First-principles data

SnPb4Se2Te3 (space group R3m, no. 160)
functional: MACE-MPA-0 (machine-learned potential)
elastic stiffness c44: 30.61 GPa
Poisson's ratio (Voigt–Reuss–Hill average): 0.279
aggregate compressional wave velocity VP: 2.980 km/s
vt (polycrystal): 1.651 km/s
Debye temperature from elastic constants: 171.1 K

Zn2CuPd3 (space group P4/mmm, no. 123)
functional: MACE-MPA-0 (machine-learned potential)
remark: doubtful: the cell is unstable against strain in DFT
elastic stiffness c44: 81.73 GPa
Poisson's ratio (Voigt–Reuss–Hill average): 0.382

Ga3Ni2Sr (space group P6/mmm, no. 191)
functional: PET-OMat-S (machine-learned potential)
elastic stiffness c44: 50.48 GPa
Poisson's ratio (Voigt–Reuss–Hill average): 0.282
aggregate compressional wave velocity VP: 4.532 km/s
vt (polycrystal): 2.497 km/s
Debye temperature from elastic constants: 321.0 K

FeRuZrSc (space group F-43m, no. 216)
functional: hybrid DFT (HSE06)
elastic stiffness c44: 78.29 GPa
Poisson's ratio (Voigt–Reuss–Hill average): 0.261
aggregate compressional wave velocity VP: 6.122 km/s
vt (polycrystal): 3.484 km/s
Debye temperature from elastic constants: 457.2 K

Al3CuCa2 (space group R-3m, no. 166)
functional: MACE-MPA-0 (machine-learned potential)
elastic stiffness c44: 38.41 GPa
Poisson's ratio (Voigt–Reuss–Hill average): 0.225
aggregate compressional wave velocity VP: 6.114 km/s
vt (polycrystal): 3.644 km/s
Debye temperature from elastic constants: 440.4 K

GaGeP (space group P3m1, no. 156)
functional: PET-MAD-S 1.6 (machine-learned potential)
elastic stiffness c44: 39.65 GPa
Poisson's ratio (Voigt–Reuss–Hill average): 0.243
empirically predicted hardness HV: 6.787 GPa
aggregate compressional wave velocity VP: 5.398 km/s
vt (polycrystal): 3.146 km/s
Debye temperature from elastic constants: 375.8 K

Al4CoIr2 (space group R-3m, no. 166)
functional: MACE-MPA-0 (machine-learned potential)
elastic stiffness c44: 77.49 GPa
Poisson's ratio (Voigt–Reuss–Hill average): 0.289
aggregate compressional wave velocity VP: 5.745 km/s
vt (polycrystal): 3.130 km/s
Debye temperature from elastic constants: 425.4 K

VGeBi (space group I4mm, no. 107)
functional: PET-OMAD-S (machine-learned potential)
elastic stiffness c44: 36.92 GPa
Poisson's ratio (Voigt–Reuss–Hill average): 0.294
aggregate compressional wave velocity VP: 3.863 km/s
vt (polycrystal): 2.086 km/s
Debye temperature from elastic constants: 260.8 K

Ga3La2Mg (space group P4/mmm, no. 123)
functional: PET-OMat-S (machine-learned potential)
elastic stiffness c44: 40.02 GPa
Poisson's ratio (Voigt–Reuss–Hill average): 0.281

Na2Zn2GeSn (space group P-6m2)
functional: hybrid DFT (HSE06)
elastic stiffness c44: 19.18 GPa
Poisson's ratio (Voigt–Reuss–Hill average): 0.205
aggregate compressional wave velocity VP: 3.941 km/s
vt (polycrystal): 2.402 km/s
Debye temperature from elastic constants: 285.3 K

BaRh2Cd (space group R-3m)
functional: PET-OMat-S (machine-learned potential)
elastic stiffness c44: 6.24 GPa
Poisson's ratio (Voigt–Reuss–Hill average): 0.346

KGeSb (space group P3m1, no. 156)
functional: BEEF-vdW
elastic stiffness c44: 13.59 GPa
Poisson's ratio (Voigt–Reuss–Hill average): 0.246
aggregate compressional wave velocity VP: 3.379 km/s
vt (polycrystal): 1.961 km/s
Debye temperature from elastic constants: 200.3 K

Sc3GeTe2 (space group P-3m1)
functional: PET-OMAD-S (machine-learned potential)
elastic stiffness c44: 62.69 GPa
Poisson's ratio (Voigt–Reuss–Hill average): 0.231
aggregate compressional wave velocity VP: 4.840 km/s
vt (polycrystal): 2.864 km/s
Debye temperature from elastic constants: 331.3 K

MgLiCsTe2 (space group I-4m2, no. 119)
functional: PET-MAD-S 1.6+D3(BJ) (machine-learned potential)
elastic stiffness c44: 12.63 GPa
Poisson's ratio (Voigt–Reuss–Hill average): 0.225
aggregate compressional wave velocity VP: 3.051 km/s
vt (polycrystal): 1.817 km/s
Debye temperature from elastic constants: 187.2 K

ZrHfN2 (space group P63/mmc, no. 194)
functional: PET-MAD-S 1.6 (machine-learned potential)
elastic stiffness c44: 168.3 GPa
Poisson's ratio (Voigt–Reuss–Hill average): 0.206
aggregate compressional wave velocity VP: 6.424 km/s
vt (polycrystal): 3.908 km/s
Debye temperature from elastic constants: 562.5 K

In4NiRh2 (space group I4/mmm, no. 139)
functional: SevenNet-0 (machine-learned potential)
elastic stiffness c44: 31.38 GPa
Poisson's ratio (Voigt–Reuss–Hill average): 0.400
aggregate compressional wave velocity VP: 3.983 km/s
vt (polycrystal): 1.627 km/s
Debye temperature from elastic constants: 206.6 K

In3Al3P5N (space group P3m1)
functional: DFT-PBEsol
elastic stiffness c44: 33.17 GPa
Poisson's ratio (Voigt–Reuss–Hill average): 0.298
empirically predicted hardness HV: 5.790 GPa
aggregate compressional wave velocity VP: 5.838 km/s
vt (polycrystal): 3.133 km/s
Debye temperature from elastic constants: 377.2 K

TiHf3CN3 (space group P3m1, no. 156)
functional: PET-OMat-S (machine-learned potential)
elastic stiffness c44: 97.61 GPa
Poisson's ratio (Voigt–Reuss–Hill average): 0.257
aggregate compressional wave velocity VP: 6.009 km/s
vt (polycrystal): 3.436 km/s
Debye temperature from elastic constants: 504.4 K

AlNaSiO4 (space group I-4, no. 82)
functional: PET-MAD-S 1.6 (machine-learned potential)
elastic stiffness c44: 39.60 GPa
Poisson's ratio (Voigt–Reuss–Hill average): 0.240
aggregate compressional wave velocity VP: 6.491 km/s
vt (polycrystal): 3.798 km/s
Debye temperature from elastic constants: 528.9 K
experimental value: AlNaSiO4 (nepheline, P63): Poisson's ratio = 0.24 (natural mineral, Vishnevya Mts)

Pd2PtZr (space group P4/mmm, no. 123)
functional: MACE-MPA-0 (machine-learned potential)
elastic stiffness c44: 98.25 GPa
Poisson's ratio (Voigt–Reuss–Hill average): 0.307
aggregate compressional wave velocity VP: 5.135 km/s
vt (polycrystal): 2.710 km/s
Debye temperature from elastic constants: 354.5 K

AgNiTi4 (space group P4/mmm, no. 123)
functional: PET-OMat-S (machine-learned potential)
elastic stiffness c44: 74.23 GPa
Poisson's ratio (Voigt–Reuss–Hill average): 0.300
aggregate compressional wave velocity VP: 5.607 km/s
vt (polycrystal): 2.999 km/s
Debye temperature from elastic constants: 395.7 K

InGaCaS4 (space group P4/nbm, no. 125)
functional: SevenNet-0 (machine-learned potential)
elastic stiffness c44: 10.21 GPa
Poisson's ratio (Voigt–Reuss–Hill average): 0.385
aggregate compressional wave velocity VP: 3.643 km/s
vt (polycrystal): 1.576 km/s
Debye temperature from elastic constants: 184.3 K

Zn3SrSi (space group I4mm, no. 107)
functional: DFT-PBEsol
elastic stiffness c44: 51.62 GPa
isotropically averaged Drude plasma energy: 5.502 eV
ħω_p,ab: 5.362 eV
intraband plasma frequency ωp (E ∥ c): 5.771 eV
orientationally averaged ρλ figure of merit: 13.94 10⁻¹⁶ Ω m²
resistivity–mean free path product in the basal plane: 14.31 10⁻¹⁶ Ω m²

GaIn3S3Se3 (space group R3, no. 146)
functional: DFT (LDA)
elastic stiffness c44: 15.83 GPa
Poisson's ratio (Voigt–Reuss–Hill average): 0.374
aggregate compressional wave velocity VP: 4.377 km/s
vt (polycrystal): 1.962 km/s
Debye temperature from elastic constants: 234.4 K